With PBE, we obtain for GeCSi10 (space group Cm, No. 8) a mean distance from Ge to its 4 nearest neighbours of 2.325 Å and a mean distance from C to its 4 nearest neighbours of 2.008 Å.